Task: estimate the r2SCAN+rVV10 result for the etch step (*Ge)2GeCl2 + HCl(g) → (*Ge)GeCl3 + *GeH (HCl breaking the Ge-Ge back bond; once the site has reacted with 1 HCl) on dimerized Si0.5Ge0.5(100)-(2×1) with all dimer atoms singly capped by chlorine (scission of the 2.46 Å bond at the Ge center initially coordinated by Cl (2.17 Å), Cl (2.18 Å), Ge (2.45 Å) and Ge (2.46 Å), 1.22 nm² cell) (remark: not checked against measurements; includes the strain of a crowded layer; one random arrangement of the alloy).
Answer: ΔE_ads prior to reaction (< 0 when bound) -0.20 eV and E_rxn (product minus isolated reactants) -0.24 eV

Q: What does r²SCAN give for diffusion of the pair of substitutional O and a vacancy on N sites along the (10-12) twin boundary in WC-type TaN (remark: not checked against measurements)?
A: The migration energy along [10-1-1] is 5.01 eV.

Q: What does r2SCAN with a full core hole give for an O atom (neighbours Ga at 1.97 Å (which has 5 O), In at 2.13 Å (7 O), In at 2.17 Å (5 O), Zn at 2.40 Å (5 O)) in amorphous In-Ga-Zn oxide (In:Ga:Zn = 2:1:2) (defect-free, quenched sample 5, 1 eV broadening, energy scale calibrated to ZnO's measured peak) (remark: not checked against measurements; a learned potential made the glass)?
A: The O K-edge XANES peak height (absolute cross section, peak 1 of 2) is 1.04 Mb and the cross section at the 2nd of 2 maxima in the O K-edge NEXAFS is 1.11 Mb.

Task: estimate the ωB97M-V//ωB97X-D3(BJ) result for the gas-phase ligand exchange Ni(EtCp)2 + AlCl3 → Ni(EtCp)Cl + Al(EtCp)Cl2 (remark: not checked against measurements).
Answer: H(TS) − H(separated reactants) at 298 K for triplet step 1 of 2 -39.2 kJ mol⁻¹

Q: What does r2SCAN+rVV10 give for monoclinic (P21/c) ZrO2 with La on 6.25% of cation sites and Cl on 3.12% of anion sites (fully relaxed, single Zr30La2O62Cl2 SQS) (remark: not checked against measurements)?
A: The ΔE relative to the polar Pca2_1 phase is -33.0 meV per formula unit.

Q: What does PBEsol on HSE06 geometries give for the point defect Pd_Si in β-Si3N4 (charge 0, spin 1, about C1 symmetry, nucleus: Si with 4 N at 1.71 to 1.75 Å, 2.89 Å from the atom with the most spin) (remark: the ground state is unsure)?
A: The spin density integrated over the atom's Voronoi cell is 0.006 electrons.

Q: What does optB86b-vdW on r2SCAN geometries give for the point defect Cu_Ti in orthorhombic TiSi in Pnma, #62 (remark: not checked against measurements)?
A: The Cu impurity formation energy, referenced to bulk Cu and bulk Ti is 2.91 eV.

Task: estimate the rev-vdW-DF2 result for the AlH(CH3)/Al3Sc(111) adsorption system (Al/Sc-terminated, 8.6 CH3/nm² preadsorbed) (in-plane cell area 1.16 nm²) (remark: this method missed its lab check on clean surfaces; the layer rearranges into a higher form than its reference, and a lower one may exist).
Answer: formation energy referenced to solid aluminum and CH4 gas 1.24 eV

Q: What does HSE06 give for interstitial Si in 3C-SiC in F-43m (3C polytype, charge +3, spin 1/2, about C3v symmetry, nucleus: Si with 4 C at 1.81 to 2.00 Å and 1 Si at 2.38 Å, 2.38 Å from the atom with the most spin, mean of 3 alike) (remark: the cell is far too small for this state; the isotropic part lacks core polarization)?
A: The weakest principal silicon-29 hyperfine coupling is -0.87 MHz, the intermediate-magnitude principal value of the ²⁹Si hyperfine tensor is -0.99 MHz and the silicon-29 hyperfine interaction along the principal axis of strongest coupling is -2.18 MHz.

Q: What does PBEsol ΔSCF on HSE06 geometries give for an O atom (bonded to 4 Hf at 2.05 to 2.80 Å; 3.6 Å from the defect's centre; 3.4 Å into the amorphous HfO2 from the interface) at an O vacancy with added 2 F (charge 0; 0.2 Å into the amorphous HfO2 from the interface) in a stack of non-crystalline HfO2 layer over a non-crystalline InGa3Zn2O8 underlayer (remark: atoms' shifts narrowly missed their lab check; one small model of the interface; includes a wider rearrangement of the stack; a lower structure may be missing)?
A: The O 1s binding energy shift relative to the average inside the defect-free amorphous HfO2 is -0.37 eV, the ΔE_init(O 1s) relative to the mean binding energy inside defect-free a-HfO2 is -0.35 eV and the final-state shift ΔEFS(O 1s) vs. the mean line inside a-HfO2 without the defect is -0.02 eV.

Task: estimate the r2SCAN+rVV10 result for a surface Zr atom (bonded to 7 O, and to O of the adsorbate; 1.2 Å below the adsorbate-free surface's top heavy atom) beside intact adsorbed RuCpEt(CO)2 on hydroxylated monoclinic ZrO2(-111) surface (4.5 bridging OH/nm²) (adsorption density 0.75 nm⁻²).
Answer: smallest bonded Zr–O distance 2.09 Å, largest bond length d(Zr–O) 2.44 Å and bond length between surface Zr and adsorbate O 2.59 Å

Task: estimate the HSE06 result for Hf on Al's site next to a vacancy of Al in α-Al2O3 in R-3c (charge +2, spin 2, about C1 symmetry, nucleus: Hf with 6 O at 1.93 to 2.22 Å, part of the defect, 4.4 Å from the atom with the most spin) (remark: the ground state is unsure).
Answer: spin density integrated over the atom's Voronoi cell -0.003 electrons and d-orbital spin population in the atom's PAW sphere -0.003 electrons

Q: What does r²SCAN give for an O atom (bonded to 3 Zn; 3.09 Å from the defect) at an O vacancy holding one H (charge +1; as H on metal; the missing O was bonded to 1 Ga and 3 Zn; nearest metals Zn at 1.8 Å, Zn at 1.8 Å, Zn at 2.7 Å, Zn at 2.9 Å and Ga at 2.9 Å) in amorphous In-Ga-Zn-O (In:Ga:Zn = 1:3:6) (remark: not checked against measurements; a learned potential made the glass; includes a lasting rearrangement of the glass; without the cell's charged background, about 0.2 eV higher per unit of positive charge; with the core hole its sign may differ)?
A: The initial-state O 1s binding energy relative to the average for oxygen in the defect-free film is -0.31 eV and the initial-state O 1s core-level binding energy shift relative to the same atom in the defect-free structure is -0.15 eV.

Q: What does optB88-vdW on rev-vdW-DF2 geometries give for an ordered monolayer of the carboxylic acid C12H25NO2 (R-COOH → RCOO* + ½ H2, R = 11-aminoundecyl) on bare RuAl(110) (3.19 molecules per nm², 2 per cell) (remark: this kind of calculation missed its lab check; r2SCAN+rVV10's magnetism here may be an artefact; such changes were mostly too negative; noisy by about 0.05 eV)?
A: The work function change upon coating is -1.81 eV.

Task: estimate the r2SCAN+rVV10//rev-vdW-DF2 result for the bond-breaking step HCOOH* → COOH* + hydrogen adatom on ruthenium (0001) with a preadsorbed CH3 density of 5.9 nm⁻² (in-plane cell area 1.02 nm²) (remark: the same calculation in rev-vdW-DF2 missed its lab check on clean surfaces' barriers).
Answer: activation energy from the adsorbed reactant 0.26 eV, reverse reaction barrier with respect to separately adsorbed products 1.15 eV and ΔΔE_TS (covered − clean, each vs. gas phase) 0.41 eV

Q: What does rev-vdW-DF2 give for the decomposition of adsorbed acetylacetonate into CH3CCHC(CH3)O* and O* on Al-terminated Ni2Al3(10-11) (acac: acetylacetonate) (remark: this method missed its lab check)?
A: The activation energy from the adsorbed reactant is 0.26 eV.

Task: estimate the PBE0-D3(BJ)//ωB97X-D3(BJ) result for the product complex of the gas-phase ligand metathesis Ti(CH3)Cl3 + Al(N(CH3)2)3 → Ti(N(CH3)2)(CH3)Cl2 + Al(N(CH3)2)2Cl (spin-zero state) (remark: not checked against measurements).
Answer: H − H(separated reactants) at 298 K -175.3 kJ mol⁻¹

Q: What does DD-r2SCAN give for the point defect Mg_Ga in zincblende GaP (energetically preferred configuration in each charge state) (remark: not checked against measurements)?
A: The relaxation volume for q = -1, EF at the VBM is 7.1 Å^3, the relaxation volume for q = -1, EF at the CBM is 9.9 Å^3, the linear strain dependence of the formation energy under in-plane biaxial tension on (001), defect charge -1, Fermi level pinned at the valence band edge is -46 meV/% and the strain sensitivity of the charged-state formation energy at the VBM, q = -1, uniaxial tensile stress along [110], signed per unit tensile strain is -23 meV/%.

Q: What does harmonic transition-state theory on RPBE//rev-vdW-DF2 give for the reaction MoH2Cp2* → MoHCp2* + H* on Si-terminated tetragonal MoSi2(112) precovered with 3.6 N(CH3)2 per nm² (in-plane cell area 1.65 nm²) (remark: any barrier to entering the layer is left out; may be too fast, as any rise to the separated fragments isn't counted)?
A: The log10 of the reactive uptake coefficient at 300 °C, excluding site blocking by the layer is -33.9.

Q: What does CCSD(T)//ωB97X-D3(BJ) give for the gas-phase dissociative electron attachment e⁻ + HiPr-fmd → CH3CHNCHNHCH(CH3)2⁻ + CH3 (parent molecule: N,N'-diisopropylformamidine) (remark: not checked against measurements)?
A: The thermochemical onset at 0 K is 3.29 eV.

Task: estimate the r2SCAN-D4/SMD//B3LYP-D4 result for the aqueous cleavage of the Ga-O bond of GaF2(H2O)-OGa(OH)2(H2O) (a cluster model of Ga2O3) by H2O2 (keeping its O-O bond) (3 further explicit waters, etchant at 1 mol/L, a path on which the metal first binds the new group) (remark: this method missed its lab check; the metal has fewer neighbors than in many solids, so may react far more easily than its film; the metal may hold too few waters; ωB97M-V's barriers on metals are below measured ones; forms with a further bridge, which can be much lower, were left out).
Answer: log10 of the reaction rate per bond in 1/s from the Eyring equation at 25 °C with 1 M etchant 6.1

Q: What does HSE06 on r2SCAN geometries give for a Zn atom (neighbours O at 1.93, 1.95 and 1.97 Å; H at 1.69 Å; nearest metal Zn at 2.63 Å; 1.69 Å from the defect) at interstitial H (charge -1; as H on metal; nearest metals Zn at 1.7 Å, Zn at 2.0 Å, Zn at 2.4 Å, Zn at 2.5 Å and Zn at 2.9 Å) in a-Ga-Zn-O (cation ratio Ga:Zn = 1:5) (remark: such values missed their lab check; a learned potential made the glass; usually not the lowest form at this charge)?
A: The ⁶⁷Zn quadrupole coupling C_Q (eQV_zz/h) is -6.0 MHz and the quadrupolar asymmetry is 0.70.

Task: estimate the r2SCAN+rVV10 result for the etch step (*O)2SiF2 + HF(g) + NH3(g) → (*O)SiF3 + *OH + NH3(g) (HF breaking the Si-O back bond, with NH3 as the proton's relay; once the site has reacted with 1 HF) on α-quartz SiO2(10-10) surface with 7.6 vicinal Si-OH groups per nm² (simulation cell of 1.31 nm²) (remark: a proton is already shared or passed in the adsorbed state).
Answer: ZPE correction to the activation energy from the adsorbed state -0.07 eV and zero-point correction ΔE_ZPE to the adsorption energy of the co-adsorbed reactant pair 0.24 eV

Q: What does r²SCAN give for a Zn atom (bonded to 4 O; 3.50 Å from the defect) at an O vacancy (charge +2; the missing O was bonded to 2 In and 2 Zn; nearest metals In at 2.2 Å, Zn at 2.2 Å, In at 2.4 Å, Zn at 2.5 Å and Zn at 3.2 Å) in a-In-Zn-O (cation ratio In:Zn = 1:5) (remark: such values missed their lab check; a learned potential made the glass; the structure isn't a minimum in HSE06)?
A: The ⁶⁷Zn quadrupole coupling C_Q (eQV_zz/h) is 33.3 MHz and the quadrupolar asymmetry is 0.25.